Computed values

crystal; symmetry; system; theory; remark; result
(010)-oriented BiSb₃S₂Te₄ surface; Cm; 6.3 Å thick; PBE; doubtful: the cells may differ in a second way, such as a distortion that only some of them made, so their differences needn't come from the stated change; surface energy σ 0.33 J/m²
Na₂TaNbS₆; R3; -; PBEsol; -; average volume per atom 20.9 Å³/atom
(11-20)-oriented MgZnO₂ surface; R3m; 9.7 Å thick; PBE; -; electron affinity χ 3.58 eV
(100)-oriented GeTiO₄ surface; Cmmm; 6.4 Å thick; LDA; -; electron affinity χ 5.59 eV